- silver copper sulfide AgCuS (space group Cmcm, orthorhombic), hole carriers: HSE06+SOC S (300 K, doping 1e+18 cm⁻³) 448 μV K⁻¹, S (300 K, doping 1e+19 cm⁻³) 254 μV K⁻¹, S (300 K, doping 1e+20 cm⁻³) 94 μV K⁻¹, S (300 K, doping 1e+21 cm⁻³) 49 μV K⁻¹
- zirconium palladium indium antimonide Zr<sub>2</sub>Pd<sub>2</sub>InSb (space group I-42d, tetragonal), hole carriers: r²SCAN+SOC (remark: The undoped crystal's own electrons and holes change the coefficient by 10 μV/K or more up to 10¹⁹ per cm³ at 600 K and up to 10²⁰ at 900 K, and the second set's often at heavier doping and lower temperature too. Those values, of which some even have their sign reversed, hang on the gap, and on giving electrons and holes the same relaxation time. HSE06 gives these bands a gap of 0.63 eV) S (300 K, doping 1e+18 cm⁻³) 607 μV K⁻¹, S (300 K, doping 1e+19 cm⁻³) 409 μV K⁻¹, S (300 K, doping 1e+20 cm⁻³) 221 μV K⁻¹, S (300 K, doping 1e+21 cm⁻³) 87 μV K⁻¹
- SrPtGeO5 (space group C2/c), electrons: HSE06+SOC S (300 K, doping 1e+18 cm⁻³) -491 μV K⁻¹, S (300 K, doping 1e+19 cm⁻³) -297 μV K⁻¹, S (300 K, doping 1e+20 cm⁻³) -124 μV K⁻¹, S (300 K, doping 1e+21 cm⁻³) -28 μV K⁻¹
- AgRhGeS4 (space group Imma), holes: r²SCAN+SOC (remark: The undoped crystal's own electrons and holes change the coefficient by 10 μV/K or more up to 10¹⁹ per cm³ at 900 K, and the second set's often at heavier doping and lower temperature too. Those values hang on the gap, and on giving electrons and holes the same relaxation time. r2SCAN usually makes a gap too narrow. HSE06 gives these bands a gap of 1.52 eV) S (300 K, doping 1e+18 cm⁻³) 564 μV K⁻¹, S (300 K, doping 1e+19 cm⁻³) 368 μV K⁻¹, S (300 K, doping 1e+20 cm⁻³) 188 μV K⁻¹, S (300 K, doping 1e+21 cm⁻³) 86 μV K⁻¹
- Ag<sub>2</sub>PbGeS<sub>4</sub> (space group Ama2, orthorhombic), CB electrons: r²SCAN+SOC (remark: The undoped crystal's own electrons and holes change the coefficient by 10 μV/K or more up to 10¹⁸ per cm³ at 900 K, and the second set's often at heavier doping and lower temperature too. Those values hang on the gap, and on giving electrons and holes the same relaxation time. r2SCAN usually makes a gap too narrow. HSE06 gives these bands a gap of 1.84 eV) S (300 K, doping 1e+18 cm⁻³) -554 μV K⁻¹, S (300 K, doping 1e+19 cm⁻³) -359 μV K⁻¹, S (300 K, doping 1e+20 cm⁻³) -186 μV K⁻¹, S (300 K, doping 1e+21 cm⁻³) -56 μV K⁻¹
- Suzuki-type Li6MgBr8 (space group Fm-3m), holes: r²SCAN+SOC S (300 K, doping 1e+18 cm⁻³) 659 μV K⁻¹, S (300 K, doping 1e+19 cm⁻³) 461 μV K⁻¹, S (300 K, doping 1e+20 cm⁻³) 268 μV K⁻¹, S (300 K, doping 1e+21 cm⁻³) 102 μV K⁻¹
- half-Heusler TbNiSb (space group F-43m), electrons: r²SCAN+SOC (remark: The undoped crystal's own electrons and holes change the coefficient by 10 μV/K or more up to 10¹⁹ per cm³ at 600 K and up to 10²⁰ at 900 K, and the second set's often at heavier doping and lower temperature too. Those values, of which some even have their sign reversed, hang on the gap, and on giving electrons and holes the same relaxation time. In the DFT code and without spin-orbit coupling, HSE06 gives these bands a gap of 0.47 eV) S (300 K, doping 1e+18 cm⁻³) -613 μV K⁻¹, S (300 K, doping 1e+19 cm⁻³) -416 μV K⁻¹, S (300 K, doping 1e+20 cm⁻³) -220 μV K⁻¹, S (300 K, doping 1e+21 cm⁻³) -62 μV K⁻¹
- CdGaPS (space group R3m, rhombohedral), CB electrons: r²SCAN+SOC S (300 K, doping 1e+18 cm⁻³) -235 μV K⁻¹, S (300 K, doping 1e+19 cm⁻³) -83 μV K⁻¹, S (300 K, doping 1e+20 cm⁻³) -26 μV K⁻¹
- BaGa2O4 (space group Ama2), electrons: r²SCAN+SOC S (300 K, doping 1e+18 cm⁻³) -372 μV K⁻¹, S (300 K, doping 1e+19 cm⁻³) -185 μV K⁻¹, S (300 K, doping 1e+20 cm⁻³) -55 μV K⁻¹
- anti-K2NiF4-type Sr<sub>4</sub>Sb<sub>2</sub>O, hole carriers: HSE06+SOC S (300 K, doping 1e+18 cm⁻³) 430 μV K⁻¹, S (300 K, doping 1e+19 cm⁻³) 245 μV K⁻¹, S (300 K, doping 1e+20 cm⁻³) 103 μV K⁻¹, S (300 K, doping 1e+21 cm⁻³) 21 μV K⁻¹
- PdSe<sub>2</sub>O<sub>5</sub> (space group C2/c, monoclinic), hole carriers: r²SCAN+SOC (remark: The undoped crystal's own electrons and holes change the coefficient by 10 μV/K or more up to 10¹⁸ per cm³ at 900 K, and the second set's often at heavier doping and lower temperature too. Those values hang on the gap, and on giving electrons and holes the same relaxation time. r2SCAN usually makes a gap too narrow. HSE06 gives these bands a gap of 2.84 eV) S (300 K, doping 1e+18 cm⁻³) 716 μV K⁻¹, S (300 K, doping 1e+19 cm⁻³) 518 μV K⁻¹, S (300 K, doping 1e+20 cm⁻³) 320 μV K⁻¹, S (300 K, doping 1e+21 cm⁻³) 126 μV K⁻¹
- Zn<sub>2</sub>GeSiN<sub>4</sub> (space group I-4, tetragonal), CB electrons: HSE06+SOC S (300 K, doping 1e+18 cm⁻³) -331 μV K⁻¹, S (300 K, doping 1e+19 cm⁻³) -150 μV K⁻¹, S (300 K, doping 1e+20 cm⁻³) -40 μV K⁻¹
- ordered Sr<sub>0.5</sub>Ca<sub>0.5</sub>S (space group R-3m, rhombohedral), CB electrons: r²SCAN+SOC S (300 K, doping 1e+18 cm⁻³) -499 μV K⁻¹, S (300 K, doping 1e+19 cm⁻³) -303 μV K⁻¹, S (300 K, doping 1e+20 cm⁻³) -127 μV K⁻¹, S (300 K, doping 1e+21 cm⁻³) -32 μV K⁻¹
- calcium indium nitride Ca<sub>4</sub>In<sub>2</sub>N (space group I4<sub>1</sub>/amd, tetragonal), CB electrons: HSE06+SOC S (300 K, doping 1e+18 cm⁻³) 6 μV K⁻¹, S (300 K, doping 1e+19 cm⁻³) 6 μV K⁻¹, S (300 K, doping 1e+20 cm⁻³) 6 μV K⁻¹, S (300 K, doping 1e+21 cm⁻³) 9 μV K⁻¹
- YAl2N3 (space group Cmc21), holes: HSE06+SOC S (300 K, doping 1e+18 cm⁻³) 536 μV K⁻¹, S (300 K, doping 1e+19 cm⁻³) 340 μV K⁻¹, S (300 K, doping 1e+20 cm⁻³) 167 μV K⁻¹, S (300 K, doping 1e+21 cm⁻³) 78 μV K⁻¹
- barium strontium gold nitride BaSrAuN (space group Cmcm, orthorhombic), CB electrons: r²SCAN+SOC (remark: The undoped crystal's own electrons and holes change the coefficient by 10 μV/K or more up to 10¹⁸ per cm³ at 300 K, up to 10²⁰ at 600 K and up to 10²⁰ at 900 K, and the second set's often at heavier doping and lower temperature too. Those values hang on the gap, and on giving electrons and holes the same relaxation time. r2SCAN usually makes a gap too narrow. HSE06 gives these bands a gap of 0.13 eV) S (300 K, doping 1e+18 cm⁻³) -182 μV K⁻¹, S (300 K, doping 1e+19 cm⁻³) -251 μV K⁻¹, S (300 K, doping 1e+20 cm⁻³) -108 μV K⁻¹, S (300 K, doping 1e+21 cm⁻³) -25 μV K⁻¹
- yttrium bismuth oxide YBiO<sub>3</sub> (space group Pnma, orthorhombic), hole carriers: r²SCAN+SOC S (300 K, doping 1e+18 cm⁻³) 551 μV K⁻¹, S (300 K, doping 1e+19 cm⁻³) 354 μV K⁻¹, S (300 K, doping 1e+20 cm⁻³) 171 μV K⁻¹, S (300 K, doping 1e+21 cm⁻³) 55 μV K⁻¹
- hexagonal GeSe, hole carriers: HSE06+SOC S (300 K, doping 1e+18 cm⁻³) 205 μV K⁻¹, S (300 K, doping 1e+19 cm⁻³) 245 μV K⁻¹, S (300 K, doping 1e+20 cm⁻³) 74 μV K⁻¹
- Ca4Te2SeS (space group P2/m), electrons: HSE06+SOC S (300 K, doping 1e+18 cm⁻³) -484 μV K⁻¹, S (300 K, doping 1e+19 cm⁻³) -289 μV K⁻¹, S (300 K, doping 1e+20 cm⁻³) -118 μV K⁻¹, S (300 K, doping 1e+21 cm⁻³) -29 μV K⁻¹
- gold fluoride AuF (space group P2<sub>1</sub>/m, monoclinic), CB electrons: r²SCAN+SOC (remark: The undoped crystal's own electrons and holes change the coefficient by 10 μV/K or more up to 10²⁰ per cm³ at 300 K, up to 10²¹ at 600 K and up to 10²¹ at 900 K, and the second set's often at heavier doping and lower temperature too. Those values, of which some even have their sign reversed, hang on the overlap, and on giving electrons and holes the same relaxation time. r2SCAN can close a real gap. HSE06 gives these bands a gap of 0.23 eV) S (300 K, doping 1e+18 cm⁻³) 11 μV K⁻¹, S (300 K, doping 1e+19 cm⁻³) 8 μV K⁻¹, S (300 K, doping 1e+20 cm⁻³) -20 μV K⁻¹, S (300 K, doping 1e+21 cm⁻³) -62 μV K⁻¹
- 3R-AgInO<sub>2</sub>, hole carriers: r²SCAN+SOC (remark: The undoped crystal's own electrons and holes change the coefficient by 10 μV/K or more up to 10¹⁸ per cm³ at 600 K and up to 10¹⁹ at 900 K, and the second set's often at heavier doping and lower temperature too. Those values, of which some even have their sign reversed, hang on the gap, and on giving electrons and holes the same relaxation time. r2SCAN usually makes a gap too narrow. HSE06 gives these bands a gap of 1.61 eV) S (300 K, doping 1e+18 cm⁻³) 738 μV K⁻¹, S (300 K, doping 1e+19 cm⁻³) 540 μV K⁻¹, S (300 K, doping 1e+20 cm⁻³) 342 μV K⁻¹, S (300 K, doping 1e+21 cm⁻³) 149 μV K⁻¹
- AgBF4 (space group Pnma), electrons: r²SCAN+SOC S (300 K, doping 1e+18 cm⁻³) -432 μV K⁻¹, S (300 K, doping 1e+19 cm⁻³) -239 μV K⁻¹, S (300 K, doping 1e+20 cm⁻³) -83 μV K⁻¹
- barium titanium sulfide Ba<sub>2</sub>TiS<sub>4</sub> (space group P2<sub>1</sub>/m, monoclinic), hole carriers: r²SCAN+SOC S (300 K, doping 1e+18 cm⁻³) 644 μV K⁻¹, S (300 K, doping 1e+19 cm⁻³) 446 μV K⁻¹, S (300 K, doping 1e+20 cm⁻³) 252 μV K⁻¹, S (300 K, doping 1e+21 cm⁻³) 78 μV K⁻¹
- Ca2SnS4 (space group Pnma), holes: HSE06+SOC S (300 K, doping 1e+18 cm⁻³) 528 μV K⁻¹, S (300 K, doping 1e+19 cm⁻³) 335 μV K⁻¹, S (300 K, doping 1e+20 cm⁻³) 172 μV K⁻¹, S (300 K, doping 1e+21 cm⁻³) 61 μV K⁻¹
- rhodium tin sulfide RhSnS (space group P2<sub>1</sub>/c, monoclinic), hole carriers: HSE06+SOC S (300 K, doping 1e+18 cm⁻³) 489 μV K⁻¹, S (300 K, doping 1e+19 cm⁻³) 295 μV K⁻¹, S (300 K, doping 1e+20 cm⁻³) 131 μV K⁻¹, S (300 K, doping 1e+21 cm⁻³) 39 μV K⁻¹
- Sr<sub>4</sub>BiNTe (space group I4mm, tetragonal), hole carriers: HSE06+SOC S (300 K, doping 1e+18 cm⁻³) 383 μV K⁻¹, S (300 K, doping 1e+19 cm⁻³) 198 μV K⁻¹, S (300 K, doping 1e+20 cm⁻³) 74 μV K⁻¹, S (300 K, doping 1e+21 cm⁻³) 22 μV K⁻¹
- zirconium chloride ZrCl (space group R-3m, rhombohedral), CB electrons: HSE06+SOC S (300 K, doping 1e+18 cm⁻³) -30 μV K⁻¹, S (300 K, doping 1e+19 cm⁻³) -32 μV K⁻¹, S (300 K, doping 1e+20 cm⁻³) -42 μV K⁻¹, S (300 K, doping 1e+21 cm⁻³) -63 μV K⁻¹
- Sr4LaO(BO3)3 (space group Cm), holes: HSE06+SOC S (300 K, doping 1e+18 cm⁻³) 681 μV K⁻¹, S (300 K, doping 1e+19 cm⁻³) 483 μV K⁻¹, S (300 K, doping 1e+20 cm⁻³) 290 μV K⁻¹, S (300 K, doping 1e+21 cm⁻³) 119 μV K⁻¹
- PtGeSe<sub>4</sub> (space group C2/m, monoclinic), CB electrons: r²SCAN+SOC (remark: The undoped crystal's own electrons and holes change the coefficient by 10 μV/K or more up to 10¹⁸ per cm³ at 600 K and up to 10¹⁹ at 900 K, and the second set's often at heavier doping and lower temperature too. Those values, of which some even have their sign reversed, hang on the gap, and on giving electrons and holes the same relaxation time. r2SCAN usually makes a gap too narrow. HSE06 gives these bands a gap of 0.94 eV) S (300 K, doping 1e+18 cm⁻³) -620 μV K⁻¹, S (300 K, doping 1e+19 cm⁻³) -423 μV K⁻¹, S (300 K, doping 1e+20 cm⁻³) -234 μV K⁻¹, S (300 K, doping 1e+21 cm⁻³) -94 μV K⁻¹
- strontium copper phosphide SrCuP (space group P6<sub>3</sub>/mmc, hexagonal), hole carriers: HSE06+SOC S (300 K, doping 1e+18 cm⁻³) 394 μV K⁻¹, S (300 K, doping 1e+19 cm⁻³) 208 μV K⁻¹, S (300 K, doping 1e+20 cm⁻³) 69 μV K⁻¹
- BaAg<sub>2</sub>GeS<sub>4</sub> (space group I-42m, tetragonal), CB electrons: HSE06+SOC S (300 K, doping 1e+18 cm⁻³) -310 μV K⁻¹, S (300 K, doping 1e+19 cm⁻³) -133 μV K⁻¹, S (300 K, doping 1e+20 cm⁻³) -36 μV K⁻¹
- HgZn3S4 (space group P-43m), electrons: r²SCAN+SOC S (300 K, doping 1e+18 cm⁻³) -264 μV K⁻¹, S (300 K, doping 1e+19 cm⁻³) -101 μV K⁻¹, S (300 K, doping 1e+20 cm⁻³) -27 μV K⁻¹